First-principles data

## C2/c Ta2O5(100) on P42/mnm Bi2MgO6(101)
r2SCAN+rVV10 results
work of separation: 1.61 J/m²
shortest distance across: 2.09 Å
interface dipole: 1.05 eV

## Y₃Ge₅(001) (Fdd2)/BAs(110) (F4̄3m) interface
r2SCAN+rVV10 results
remark: this method failed a lab check: work of separation
work of separation: 1.44 J/m²

## ScSi(010) (Cmcm)/InS(100) (Pnnm) interface
r2SCAN+rVV10 results
remark: this method failed a lab check: work of separation
work of separation: 1.61 J/m²

## NbRu(111) (P4/mmm)/Ca₃Ti₂O₇(100) (Cmc2₁) interface
r2SCAN+rVV10 results
remark: this method failed a lab check: work of separation
work of separation: 2.28 J/m²

## YScO₃(110) (Pnma)/CdAs₂(110) (I4₁22) interface
r2SCAN+rVV10 results
work of separation: 0.86 J/m²
shortest distance across: 2.12 Å
interface dipole: -1.03 eV

## Pb(001) on Ta2O5(110) (B-type pentoxide structure)
r2SCAN+rVV10 results
remark: this method failed a lab check: a work of adhesion's change between two substrates
work of separation: 0.54 J/m²
work of adhesion (at most twice the metal's surface energy): 0.54 J/m²
contact angle: 80 degrees

## YSi(001) (Cmcm)/Sc₂O₃(110) (Ia3̄) interface
r2SCAN+rVV10 results
remark: this method failed a lab check: work of separation
work of separation: 1.25 J/m²

## Na(110) (Im3̄m)/Dy₂O₃(110) (Ia3̄) interface
r2SCAN+rVV10 results
remark: this method failed a lab check: work of separation
work of separation: 0.74 J/m²

## Y₂BiO₂(001) (I4/mmm)/AgCoO₂(101̄2) (P6₃/mmc) interface
r2SCAN+rVV10 results
remark: this method failed a lab check: work of separation
work of separation: 3.25 J/m²

## InGaP₂(001) (P4̄m2) [zincblende (100)]/ZrO₂(001) (P4₂/nmc) interface
r2SCAN+rVV10 results
work of separation: 0.60 J/m²
shortest distance across: 1.93 Å
interface dipole: 0.53 eV

## ThP(100) (Fm3̄m)/Cu₂WS₄(001) (I4̄2m) interface
r2SCAN+rVV10 results
remark: this method failed a lab check: work of separation
work of separation: 0.67 J/m²

## SrBiO₃(011) (P2₁/c)/AlN(101̄0) (P6₃mc) interface
r2SCAN+rVV10 results
work of separation: 2.11 J/m²
shortest distance across: 1.83 Å
interface dipole: -2.58 eV

## ZnSe(110) (F4̄3m)/CrN(100) (Fm3̄m) interface
r2SCAN+rVV10 results
work of separation: 0.69 J/m²
shortest distance across: 2.07 Å
interface dipole: 1.01 eV

## interface between Be(0001) and Ta-terminated TaB₂(0001) (aluminium diboride type)
r2SCAN+rVV10 results
work of separation: 4.69 J/m²
work of adhesion (at most twice the metal's surface energy): 3.99 J/m²
contact angle: 0 degrees
spacing: 1.91 Å

## P4/mmm MnGa(001) on F-43m ZnTe(100)
r2SCAN+rVV10 results
remark: this method failed a lab check: work of separation
work of separation: 1.82 J/m²

## Pbam PbZrO3(100) on Pn-3m Ag2O(110)
r2SCAN+rVV10 results
work of separation: 1.35 J/m²
shortest distance across: 2.08 Å
interface dipole: -0.32 eV

## Na₂Te(111) (Fm3̄m)/CaF₂(111) (Fm3̄m) interface
r2SCAN+rVV10 results
work of separation: 0.25 J/m²
shortest distance across: 2.28 Å
interface dipole: 0.02 eV

## GeTe(111) (Fm3̄m)/Cu₂MgSiS₄(010) (Pmn2₁) interface
r2SCAN+rVV10 results
work of separation: 0.36 J/m²
shortest distance across: 2.40 Å
interface dipole: -0.13 eV

## Cmcm Al2TiO5(010) on P-4m2 InGaP2(100) [zincblende (110)]
r2SCAN+rVV10 results
work of separation: 0.37 J/m²
shortest distance across: 2.25 Å
interface dipole: -0.03 eV

## P-3m1 BaMg2Bi2(0001) on F-43m AlSb(110)
r2SCAN+rVV10 results
work of separation: 0.65 J/m²
shortest distance across: 2.73 Å
interface dipole: -0.79 eV

## NiAs(101̄0) (P6₃/mmc)/Cs₂O(0001) (R3̄m) interface
r2SCAN+rVV10 results
remark: this method failed a lab check: work of separation
work of separation: 0.62 J/m²

## interface between NiAl(110) and Li₂O(111) (antifluorite type)
r2SCAN+rVV10 results
remark: this method failed a lab check: a work of adhesion's change between two substrates
work of separation: 0.51 J/m²
work of adhesion (at most twice the metal's surface energy): 0.51 J/m²
contact angle: 138 degrees

## interface between Cu(001) and CdF₂(111) (fluorite type)
r2SCAN+rVV10 results
remark: this method failed a lab check: a work of adhesion's change between two substrates
work of separation: 0.84 J/m²
work of adhesion (at most twice the metal's surface energy): 0.84 J/m²
contact angle: 126 degrees

## YSi₂(001) (I4₁/amd)/TiAl₃(001) (I4/mmm) interface
r2SCAN+rVV10 results
work of separation: 3.97 J/m²
shortest distance across: 2.54 Å
contact potential: 0.22 eV

## Te(101̄0) (P3₁21)/CaMnO₃(001) (Pnma) interface
r2SCAN+rVV10 results
work of separation: 0.39 J/m²
shortest distance across: 2.51 Å
interface dipole: -0.33 eV

## Ge(100) (Fd3̄m)/SiC(110) (F4̄3m) interface
r2SCAN+rVV10 results
work of separation: 2.26 J/m²
shortest distance across: 2.01 Å
interface dipole: -0.58 eV

## I4/mcm W5Si3(101) on Pbcn BiVO4(010)
r2SCAN+rVV10 results
remark: this method failed a lab check: work of separation
work of separation: 1.82 J/m²

## Si(110) (Fd3̄m)/Bi₂In₄S₉(100) (P2₁/m) interface
r2SCAN+rVV10 results
work of separation: 0.96 J/m²
shortest distance across: 2.19 Å
interface dipole: 0.13 eV

## P41212 Ti5Si4(001) on P4/nmm ThOTe(001)
r2SCAN+rVV10 results
remark: this method failed a lab check: work of separation
work of separation: 0.89 J/m²

## two-layer ZrTiS₄ slab
r2SCAN+rVV10 results
remark: this method failed a lab check: work of separation
work of separation: 0.296 J/m²

## Hf(101̄0) (P6₃/mmc)/CsAgO(100) (I4/m) interface
r2SCAN+rVV10 results
remark: this method failed a lab check: work of separation
work of separation: 2.16 J/m²

## Pm-3m Ti3AlC(110) on Fd-3m HfMo2(110)
r2SCAN+rVV10 results
work of separation: 5.22 J/m²
shortest distance across: 2.61 Å
contact potential: -0.51 eV